DFT results

According to r2SCANh, tin arsenide (#55) has a theoretical energy band gap of 1.8 eV.
At the r2SCAN meta-GGA level, lithium tungstate (#62) shows a theoretical energy band gap of 5.4 eV. In the lab, Li2WO4 (R-3) shows an optical gap of 3.5 eV (indirect allowed Tauc fit, UV-Vis Kubelka-Munk Tauc plot).
According to r2SCAN+U, NiAl2TiO6 (#146) has a theoretical energy band gap of 3.4 eV.
At the HSE06 hybrid DFT level, BiInO2F2 (#14) shows a theoretical energy band gap of 3.2 eV.
At the DD-r2SCANH with spin-orbit coupling level, orthorhombic barium orthosilicate (#62) shows a theoretical energy band gap of 8.0 eV.
At the HSE06 hybrid DFT level, AgAuSc2O4 (#187) shows a theoretical energy band gap of 2.7 eV.
According to r2SCAN meta-GGA, ordered BeGe0.5Si0.5N2 (#121) has a theoretical energy band gap of 3.9 eV.
At the HSE06 hybrid DFT level, AlRhF6 (#225) shows a theoretical energy band gap of 3.7 eV.
At the r2SCAN meta-GGA level, Pd8Zn4Al4H (#99) (NM calculation) shows a theoretical energy band gap of 0.0 eV.
According to r2SCAN meta-GGA, La3TbAu2As4 (#166) (remark: 4f levels left out) has a theoretical energy band gap of 0.0 eV.
At the HSE06 hybrid DFT level, SrPt (#225) shows a theoretical energy band gap of 0.4 eV.
According to HSE06 hybrid DFT, NaLa12Sn2VO24 (R3) has a theoretical energy band gap of 1.8 eV.
According to HSE06 hybrid DFT, Cs2TeO4 (Pnma) has a theoretical energy band gap of 5.0 eV.
At the HSE06 hybrid DFT level, BaMg2N2 (P-3m1) shows a theoretical energy band gap of 1.9 eV.
At the HSE06 hybrid DFT level, La3WO6(BO3) (#173) shows a theoretical energy band gap of 4.9 eV.
At the r2SCAN-L level, ZnZr4N5 (#10) shows a theoretical energy band gap of 0.0 eV.
According to HSE06 hybrid DFT, lead(IV) sulfide (#140) has a theoretical energy band gap of 0.6 eV.
At the HSE06 hybrid DFT level, PbMn13SeS13 (#1) shows a theoretical energy band gap of 2.7 eV.
At the HSE06 hybrid DFT level, Sr2ScAsO6 (Fm-3m) shows a theoretical energy band gap of 5.2 eV.
According to HSE06 hybrid DFT, NH4SmI4 (#13) (remark: 4f levels left out) has a theoretical energy band gap of 4.0 eV.
At the r2SCAN meta-GGA level, lead sesquioxide (#10) shows a theoretical energy band gap of 1.0 eV.
At the r2SCAN meta-GGA level, La2YTa3O12 (#15) shows a theoretical energy band gap of 4.7 eV.
According to HSE06 hybrid DFT, Hf5Ge3Si2O20 (I-4) has a theoretical energy band gap of 6.3 eV.
According to HSE06 hybrid DFT, K3WS4 (Pnma) has a theoretical energy band gap of 1.0 eV.
According to HSE06 hybrid DFT, Li10Ca2Te3Se4 (#164) has a theoretical energy band gap of 2.6 eV.
According to HSE06 hybrid DFT, GdHf3Ti8O23Cl (#1) has a theoretical energy band gap of 4.3 eV.
At the HSE06 hybrid DFT level, TlV3O8 (#13) shows a theoretical energy band gap of 2.0 eV.
At the HSE06 hybrid DFT level, CuIn3Se5 (P1) shows a theoretical energy band gap of 1.2 eV. When CuIn3Se5 (phase not stated) is measured, the band gap is 1.21 eV (298 K).
At the HSE06 hybrid DFT level, Cs3Al3Sb4 (#14) shows a theoretical energy band gap of 1.6 eV.
According to HSE06 hybrid DFT, LuPuO4 (I41/amd) has a theoretical energy band gap of 1.7 eV.
At the HSE06 hybrid DFT level, CsLiBa2Th4N3F13 (#65) shows a theoretical energy band gap of 4.1 eV.
According to HSE06 hybrid DFT, Rb2ZnBeFeTe4 (#23) has a theoretical energy band gap of 2.5 eV.